DFT results

PBEsol run on Au₂Zn₃ [Fdd2], (010) face, 13.2 Å thick film (remark: doubtful) finished: mean density of states in a window of roughly ±0.2 eV centred on EF = 0.267 states/eV per atom
rVV10 run on CdI2-type CaI₂, 2D sheet, 2L finished: VBM depth below vacuum = 6.69 eV
r²SCAN run on B2 NiAl [Pm3̄m], point defect Hf_Ni, site fraction 1/16 finished: a-axis lattice constant = 2.905 angstrom, average nearest-neighbor distance at the 8-coordinate dopant site = 2.686 angstrom, relative change in volume per atom = 4.368 %
r²SCAN run on HfTiAsP [P-6m2], Zr substituting for Hf, 1 in 8 finished: substitution energy = -0.26 eV